Computed values

Formula & Space group & Case & Functional & Remark & Result \\
\hline
lanthanum nickel aluminum silicide La₂Ni₄Al₃Si & P4̄m2 & same cell size and shape as La₂Pd₄Al₃Si & DFT-r2SCAN & doubtful & DOS near E_F (about ±0.2 eV) 0.709 states/eV per atom \\
RhRb₅TeO₂ & P4/mmm & same cell size and shape as Rb₅RhSeO₂ & DFT-r2SCAN & - & net spin moment 0.2 μB per atom \\
scandium zirconium iron germanide ScZrFeGe₂ & C2/m & - & r2SCAN+rVV10 & - & V/N 17 Å3/atom \\
GaIn₃As₃P & P4/mmm & (001) in-plane biaxial strain of -1.2% & DFT-r2SCAN & - & DOS near E_F (about ±0.2 eV) 0.505 states/eV per atom; E_strained − E_unstrained 3.477 meV atom⁻¹; average in-plane stress (tensile positive) -2.129 GPa \\
intermetallic W₄Ta₃Mo₉ & Pm3̄m & (110) in-plane biaxial strain of +1.6% & EAM (force field) & - & V/N 16 Å3/atom \\
intermetallic WNi₅Al₄ & P4/mmm & (001) in-plane biaxial strain of -1.5% & DFT-HSE06 & doubtful & E_strained − E_unstrained 2.464 meV atom⁻¹ \\
Cu₂Cr₂SbS₆ & C2/m & ↑↑↓ & DFT-HSE06 & - & calculated band-gap energy 0.0 eV \\
Hf2VS2Se4 & P3m1 & on the lattice of Hf2TaS2Se4 & PBEsol+DMFT & - & maximum dynamically screened moment of a d shell in the paramagnetic state 1.120 μB; largest instantaneous d-shell moment m_inst 2.006 μB; m*/m_band 2.039 \\
lead titanium bismuth selenide Pb₂TiBiSe₆ & R3̄ & - & PET-OMat-S (machine-learned potential) & - & c44 19.68 GPa; polycrystalline Poisson's ratio ν (Hill average) 0.340; longitudinal sound velocity v_l (polycrystalline) 2.861 km s⁻¹; shear sound speed (polycrystalline) 1.410 km s⁻¹; Debye characteristic temperature from elastic data 153.2 K \\
titanium aluminum telluride Ti₃AlTe₆ & R3̄ & - & v2-sregTM & - & DOS near E_F (about ±0.2 eV) 0.862 states/eV per atom \\
intermetallic MoAg & Pm3̄m & - & DFT-HSE06 & doubtful: it includes the strain energy of another functional's geometry & relative total energy (Pmma phase taken as zero) 548.6 meV atom⁻¹ \\
hafnium palladium oxide Hf₂PdO & Cmcm & - & DFT-r2SCAN & - & V/N 15 Å3/atom \\
intermetallic Sc₄AuCu₂Zn & R3̄m & - & DFT-PBEsol & - & bulk modulus 99 GPa \\
SrBaH₂Br₄ & P1 & ordered, space group P1, 50% unlike pairs & DFT-PBEsol & - & formation enthalpy -1.7 eV atom⁻¹ \\
sodium cadmium bromide NaCdBr₃ & R3̄ & - & DFT-HSE06 & doubtful & hole effective mass m_h* harmonically averaged over directions 1.405 m0 \\
intermetallic NpMn₂ & Fd3̄m & - & SOGGA11 & doubtful & V/N 13 Å3/atom \\
Mg4Ce2PtCu & Amm2 & +3.38% shear strain between [100] and [010] & PET-OMat-S (machine-learned potential) & - & E_strained − E_unstrained 4.016 meV atom⁻¹; shear stress component 1.676 GPa \\
calcium lead chloride Ca₂PbCl₆ & P3̄1m & - & vdW-DF-cx & - & V/N 29 Å3/atom \\
YRu2Cd3 & P6/mmm & at 10 GPa & DFT-r2SCAN & - & DOS near E_F (about ±0.2 eV) 0.871 states/eV per atom \\
lutetium iron silicide LuFeSi & Pnma & - & MS2 & - & DOS near E_F (about ±0.4 eV) 0.927 states/eV per atom \\
V₆CSe₂ & C2/m & - & DFT-r2SCAN & - & DOS near E_F (about ±0.2 eV) 0.751 states/eV per atom \\
zirconium aluminum selenide Zr₃AlSe & Cmcm & - & DFT-HSE06 & - & formation enthalpy -0.8 eV atom⁻¹ \\
zinc indium tin nitride ZnIn₂SnN₄ & Pm & - & DFT-PBEsol & - & formation enthalpy 0.0 eV atom⁻¹ \\
tungsten molybdenum chromium nitride W₂Mo₂CrN₅ & P3m1 & ordered, space group P3m1, 9% unlike pairs & DFT-r2SCAN & - & V/N 10 Å3/atom \\
chalcopyrite CuBSe₂ & I4̄2d & - & AM05 & - & photon energy at which the absorption coefficient reaches 10 μm⁻¹ 2.459 eV; reflectance at 589 nm 34.60 %; 589 nm refractive index 3.856; extinction coefficient at 589 nm 0.053; 193 nm refractive index 2.573; extinction coefficient at 193 nm 2.087 \\
C₂H₆Te₂ & P2₁2₁2₁ & - & r2SCAN+D3(BJ) & - & m_e* 0.99 m0 \\
intermetallic LaAu & R3̄m & - & AM05 & doubtful: it includes the strain energy of another functional's geometry & relative total energy (Pnma phase taken as zero) 162.4 meV atom⁻¹ \\
La₂TeS & R3̄m & - & DFT-PBEsol & - & V/N 28 Å3/atom \\
intermetallic CoAg₇ & I4/mmm & - & DFT-PBEsol & - & crystallographic density D_x 10.58 g/cm³; ⟨d_NN⟩ 2.824 Å; lattice parameter along the a axis 5.662 Å; length of lattice vector c 7.968 Å; ⟨d⟩ from the Co site to its 12 NNs 2.827 Å \\
iron gallium oxide Fe₂Ga₂O₅ & P3̄m1 & FM state & r2SCAN+rVV10 & - & net spin moment 0.9 μB per atom \\
barium scandium rhodium oxide BaScRhO₆ & P312 & - & revTPSS & - & DOS near E_F (about ±0.2 eV) 0.586 states/eV per atom; spin polarization near the Fermi level 76.78 %; maximum site-projected spin moment 0.978 μB \\
intermetallic LiVRhTl & F4̄3m & - & DFT-r2SCAN & - & formation enthalpy -0.1 eV atom⁻¹ \\